According to DFT (PBE), Rh3Cu2Pd (space group P-62m) has a density of states within about 0.4 eV of the Fermi energy of 1.438 states/eV per atom, a DOS spin polarization near EF of -15.29 %, a largest atomic spin magnetic moment of 0.431 Bohr magnetons and a formation energy referenced to the P-6m2 phases of RhCu and RhPd of -8.341 meV atom⁻¹. According to r2SCAN+D3(BJ), TiNbS4 (space group No. 187) has a density of states within about 0.4 eV of the Fermi energy of 0.481 states/eV per atom. At the DFT (PBEsol) level, Pt substituting for Ni in B2 NiAl (space group Pm-3m) (1 in 16) shows a density of states within about 0.4 eV of the Fermi energy of 0.434 states/eV per atom. According to DFT (PBE), Si substituting for C (site 3 of 3) in NbTi3C4 (space group Pmmm) (1 in 16) has a density of states within about 0.4 eV of the Fermi energy of 0.278 states/eV per atom. According to DFT (PBEsol), WHfN2 (space group No. 187) has a density of states within about 0.4 eV of the Fermi energy of 0.195 states/eV per atom. At the r2SCAN meta-GGA level, SnSi3 (space group No. 1) shows a density of states within about 0.4 eV of the Fermi energy of 0.102 states/eV per atom. According to PW91, Co2AlBe (space group No. 225) (remark: doubtful) has a density of states within about 0.4 eV of the Fermi energy of 0.519 states/eV per atom. At the DFT (PBE) level, Y substituting for La in L12 LaSn3 (space group Pm-3m) (1 in 8) shows a density of states within about 0.4 eV of the Fermi energy of 0.554 states/eV per atom. According to r2SCAN meta-GGA, a neutral carbon monovacancy in InTi2C MAX phase (32-site supercell) has a density of states within about 0.4 eV of the Fermi energy of 0.427 states/eV per atom. According to DFT-LDA, a neutral Ga-on-Co antisite in Heusler Co2MnGa (space group Fm-3m) (32-atom cell) has a density of states within about 0.4 eV of the Fermi energy of 0.678 states/eV per atom, a DOS spin polarization near EF of 52.91 %, a net spin magnetic moment per cell of 32.39 Bohr magnetons and a largest atomic spin magnetic moment of 2.549 Bohr magnetons. According to rev-vdW-DF2, a neutral germanium monovacancy (next to 1 Cd and 3 Ge) in SnCdGe2Te2 (space group No. 160) (24-site supercell) has a density of states within about 0.4 eV of the Fermi energy of 0.401 states/eV per atom. At the r2SCAN meta-GGA level, titanium replacing aluminum (6-fold site) in Al2GaInSb4 (space group No. 16) (1 out of 8) shows a density of states within about 0.4 eV of the Fermi energy of 0.405 states/eV per atom. At the DFT (PBEsol) level, RuTiGe (space group No. 129) shows a density of states within about 0.4 eV of the Fermi energy of 0.550 states/eV per atom. According to vdW-DF-cx, NbTaSSe3 (space group No. 156) (remark: doubtful) has a density of states within about 0.4 eV of the Fermi energy of 0.673 states/eV per atom. At the DFT (PBEsol) level, an atomically thin sheet of SnTiS2TeSe shows a density of states within about 0.4 eV of the Fermi energy of 0.334 states/eV per atom. At the DFT (PBEsol) level, Pb2Si4C3Ge3 (space group Cm) shows a density of states within about 0.4 eV of the Fermi energy of 0.188 states/eV per atom. According to r2SCAN meta-GGA, indium replacing vanadium in MnB2VO6 (space group No. 148) (1 out of 4) has a density of states within about 0.4 eV of the Fermi energy of 0.253 states/eV per atom, a DOS spin polarization near EF of 100 %, a net spin magnetic moment per cell of 22 Bohr magnetons and a largest atomic spin magnetic moment of 3.872 Bohr magnetons. At the DFT (PBEsol) level, V2NbTaTi2N6 (space group No. 5) shows a density of states within about 0.4 eV of the Fermi energy of 0.557 states/eV per atom and a formation energy referenced to the Imm2 phases of TiNbVN3 and TiTaVN3 of -1.750 meV atom⁻¹. At the DFT-LDA level, titanium replacing niobium (site 2 of 3) in Nb5TaN6 (space group No. 187) (doped with 20% titanium) shows a density of states within about 0.4 eV of the Fermi energy of 0.317 states/eV per atom. At the PW91 level, In substituting for Sn (next to 1 Au and 5 Cu) in AuCu3Sn4 (space group Cmce) (12.5% In) shows a density of states within about 0.4 eV of the Fermi energy of 0.295 states/eV per atom. At the DFT (PBE) level, a neutral N vacancy in rock-salt HfN (space group Fm-3m) (32-atom cell) shows a density of states within about 0.4 eV of the Fermi energy of 0.315 states/eV per atom. According to DFT (PBEsol), a neutral tantalum monovacancy in Co4NbTa (space group No. 216) (24-site supercell) has a density of states within about 0.4 eV of the Fermi energy of 1.399 states/eV per atom, a net spin magnetic moment per cell of 0.051 Bohr magnetons and a largest atomic spin magnetic moment of 0.005 Bohr magnetons. According to DFT-LDA, a neutral Nb-on-Al antisite (site 1 of 5) in NbWAl10 (space group P312) (36-atom cell) has a density of states within about 0.4 eV of the Fermi energy of 0.255 states/eV per atom. At the r2SCAN meta-GGA level, Pt3Te2Se2S2 (space group No. 1) (remark: doubtful) shows a density of states within about 0.4 eV of the Fermi energy of 0.222 states/eV per atom.